Simulation summary

TiSi (space group Cmcm) | PET-OMat-S (machine-learned potential) | average volume per atom: 15.0 Å^3/atom
β-Ge2Mo(100), 4.9 Å slab | HSE06 hybrid DFT | average DOS within approximately ±0.2 eV of the Fermi level: 0.381 states/eV per atom
Al2BP3(100) (space group #44), 7.2 Å slab | r²SCAN+D3(BJ) | electron affinity χ: 4.60 eV
potassium nickel chloride (K2NiCl4) (space group #139) | r²SCAN+rVV10 (remark: doubtful: it includes the strain energy of another functional's geometry) | formation enthalpy: -1.77 eV atom⁻¹
In2GaAsSb2 (space group P-4m2) | CAM-B3LYP+SOC | calculated maximum bandgap in the neighbourhood of the Fermi energy: 1.879 eV | calculated energy gap between occupied and unoccupied states: 1.879 eV
Mo-Sc-Co compound Mo3ScCo8 (space group #1), short dopant–dopant distance | r2SCAN meta-GGA (remark: doubtful: the cells may be in different spin or electronic states, so their differences needn't come from the stated change) | pair association energy (negative favors association): -1.954 eV
trirutile-type F6GeLi2(101), 8.1 Å slab | GGA-PBEsol | γ_surf: 0.26 J m-2
FeNaO8Se2 (space group #12), substitutional hydrogen impurity at the oxygen site (HO) (site 3 of 3), 1/24 substitution | r2SCAN meta-GGA | cell length a: 8.146 Å | unit-cell parameter b: 5.592 Å | cell length c: 7.209 Å | average distance from the impurity site to its closest neighbour: 1.498 Å | change in average atomic volume: 2.442 %